At the one-shot HSE06 on r²SCAN+rVV10 orbitals and geometries level, a free-standing (101) film of 8 cation layers cut from polar orthorhombic (Pca21) HfO2 (polar axis c, with 3 × (O added as a peroxide) on each face per 36 Å² cell) (remark: not checked against measurements; the k-mesh can miss a band edge) shows an electron affinity (from the bulk band edge, polarization's positive face) of 1.79 eV.
According to RPBE//rev-vdW-DF2, the reaction Si2H6* → 2 SiH3* on Ru/Si-terminated CsCl-type RuSi(110) precovered with 3.1 PF3 per nm² (slab area 0.97 × 10⁻¹⁴ cm² per cell) (remark: not checked against measurements; an adsorbate has partly split; it may split as it lands) has a reaction energy (each species adsorbed separately) of -0.55 eV.
At the HSE06 on r²SCAN geometries level, a Ga atom (bonded to 5 O at 1.88 to 2.00 Å) in amorphous In-Ga-Zn oxide (In:Ga:Zn = 3:2:1) (defect-free, quenched sample 8) (remark: such values missed their lab check; a learned potential made the glass) shows a quadrupole coupling C_Q of ⁷¹Ga of 8.2 MHz.
According to r²SCAN+rVV10, the band of the Si-H stretch of SiH bonded to three Si (one mode per cell) at the reacting site after the step SiH2Cl2(g) → SiH2Cl* + Cl* (at two neighbouring top atoms (bare Si and bare Si)) on Si(111) with adsorbed H covering the rest of the surface (computational cell 1.2 nm² in area) (remark: the product may have lower forms) has a mean length of the stretching bonds of 1.490 Å and a Cartesian force constant between the bond's two atoms (along the bond) of 16.3 eV/Å².